DFT results

compound & system & functional & remark & electron affinity (EA) [eV] \\
\hline
BiSbS3 & sheet, +1.5% biaxial strain in its plane & GGA-PBE & doubtful & 5.49 \\
SrBi₂Te₄ & 2D sheet & HSE06@PBE & - & 4.12 \\
Mo2SeTe3 & sheet, +1% uniaxial strain along a shortest lattice vector, other dimensions held & HSE06 & doubtful & 3.90 \\
lead(II) oxide (PbO) & 2D sheet & HSE06 & - & 1.73 \\
WSTe & 2D sheet & GGA-PBEsol & doubtful & 3.09 \\
Ge2CO2 & sheet, +3% biaxial strain in its plane & PBE+D3 & - & 6.27 \\
indium monosulfide (InS) & 2D sheet, in-plane uniaxial ε = -1.6%, ⊥ shortest lattice translation & HSE06 & - & 4.24 \\
ordered Sb₂Se₁.₅Te₁.₅ & 2D sheet, under an in-plane biaxial strain of +1.5% & PBE+D3(BJ) & doubtful & 4.42 \\
gallium(II) sulfide (GaS) & 2D sheet & PBEsol+D3 & - & 3.58 \\
ScGe2SbS5 & sheet, -2% uniaxial strain along a shortest lattice vector & HSE06 & doubtful & 5.60 \\
copper tungsten sulfide (Cu₂WS₄) & 2D sheet, under an in-plane biaxial strain of +4% & r²SCAN & - & 4.28 \\
Ga2Te2ClI & sheet, +1.5% biaxial strain in its plane & HSE03 & doubtful & 4.25 \\